Computed values

Compound  Space group  Case  Theory  Total arsenic spin population [electrons]  Total gallium spin population [electrons]  Total tantalum spin population [electrons]
zincblende GaAs  #216  interstitial tantalum atom, charge +1, spin 1, about C3v symmetry  PBEsol on HSE06 geometries  0.61  0.33  1.06